- Cd2Hg2STe3(11-20) slab (R3m), thickness t = 11.2 Å: r²SCAN ionization potential 5.42 eV
- K2HgSnSe4(100) slab (I-42m), thickness t = 12.0 Å: MS1 ionization potential 5.72 eV